CeP2 [P21/c], (010) surface | r2SCAN+rVV10 | specific surface energy: 1.03 J/m2
tetragonal GdPd$_3$P [P4/nmm] | DFT (r2SCAN) (remark: the magnetic order is undecided) | net spin moment: 1.43 μB per atom
tetragonal LaNiSb$_2$ [P4/nmm] | r2SCAN+rVV10 | net spin moment: 0.00 μB per atom
Ge(iPr)Cl2(NHEt), 200 °C | B3LYP-D3(BJ) saddle energies with OrbMol vibrations in transition-state theory | log10 of the selectivity toward oxide: 0.78
ThNI [R-3m] | r2SCAN+rVV10 | E$_f$: -1.96 eV atom⁻¹
2H-cadmium(II) iodide | r2SCAN+rVV10 | net spin moment: 0.00 μB per atom
trigonal Cs$_3$As$_2$Cl$_9$ [P$\bar{3}$m1] | r2SCAN+rVV10 | D$_{calc}$: 3.49 g/cm³ | E$_{hull}$ (compound itself excluded from the hull): -53 meV/atom | cohesive energy E$_c$: 3.05 eV atom⁻¹
tetragonal In$_2$GaAs$_3$(116) slab [I$\bar{4}$m2] | HSE06, with the vacuum from r2SCAN+rVV10 | HSE06 ionisation potential (IP): 5.14 eV | depth of the HSE06 conduction band edge below the vacuum level at the most stable surface: 4.39 eV
tetragonal LaRhSi(001) slab [P4/nmm] | DFT (PBE) | specific surface energy: 0.41 J/m2
trigonal OsPt$_3$B [P$\bar{3}$m1] | DFT (r2SCAN) | V/N: 13.3 Å³ per atom
tetragonal AcCo$_2$P$_2$(001) slab [I4/mmm] | RPBE | energy of carbon adsorption with the revised Perdew–Burke–Ernzerhof (RPBE) functional: 3.22 eV | adsorption energy of CH$_3$ calculated with the RPBE functional: 0.17 eV | difference in adsorption energy (C minus CH$_3$) calculated with the RPBE functional: 3.05 eV
tetragonal LaCuC(001) slab [P4$_2$/mmc] | DFT (r2SCAN) | work function: 1.68 eV
GaP grown in a hydrogen ambient (10^−1 bar, 650 °C, anion share 0.57) with Be at a doping level of 10^17.85 cm⁻³ and given a post-growth anneal at 550 °C | HSE (33% exact exchange) defect energies in mass action | log10 p (cm^-3): 17.77 | log10 of the number of compensating elementary charges per cm³: 13.97 | dopant chemical potential relative to saturation: -0.0996 eV
4H-SiC, doped with 10^20.1 cm⁻³ Al, grown at 1400 °C with anion share 1 | HSE06 defect energies in mass action | log10 p (cm^-3): 19.01 | dopant chemical potential relative to saturation: 0.616 eV
orthorhombic LaPd$_2$Al(101) slab [Pnma] | DFT (r2SCAN) | work function: 2.78 eV
LuOI [P4/nmm] | hybrid DFT (HSE06) | calculated minimum direct band gap: 4.60 eV